Simulation summary

With LAK on r2SCAN geometries, we obtain for a Ga atom (bonded to 4 O; to 5 O without the defect; 2.39 Å from the defect) at an O vacancy (charge +2; the missing O was bonded to 2 Ga and 1 Zn; nearest metals Ga at 2.3 Å, Zn at 2.4 Å, Ga at 2.4 Å, Ga at 3.1 Å and In at 3.5 Å) in InGaZnO₄ with an amorphous structure (remark: such values missed their lab check; a learned potential made the glass; the sign means little, as η is near 1) a quadrupole interaction constant C_Q of the ⁷¹Ga nucleus of -7.9 MHz.